Calculated properties

compound; symmetry; system; method; remark; result
Ge2Bi2Te5; Cm, #8; -; r²SCAN; doubtful: the gap is so narrow that the bands may be inverted; orientationally averaged effective hole mass (harmonic average) 0.411 m_e
ZrGeO4; I-4m2, #119; -; GGA-PBE; doubtful; orientationally averaged effective hole mass (harmonic average) 5.491 m_e
GeHf2O6; C222, #21; -; r²SCAN; doubtful; orientationally averaged effective hole mass (harmonic average) 2.857 m_e
GeSiO4; P-42_1m, #113; (100)-plane biaxial strain: +2.4%; GGA-PBEsol; -; "orientationally averaged effective hole mass (harmonic average) 1.391 m_e; direction-averaged in-plane stress σ_ip (positive for tension) 11.34 GPa"